r2SCAN+rVV10 run on bare Ru(0001) surface, band of the C-H stretch of CH bonded to two C and Ru (the lower in wavenumber of 2 such; 4 modes per cell) at the reacting site after the step RuCp2 → Ru(C5H5)* + C5H5*, 1.0 nm² supercell (remark: such values missed their lab check in r2SCAN+rVV10; the product may have lower forms) finished: ω_harm (intensity-weighted mean) = 3159 1/cm, anharmonicity-corrected wavenumber (Morse model) = 3028 1/cm, vibrational wavenumber in the harmonic approximation with hydrogen exchanged for deuterium = 2338 1/cm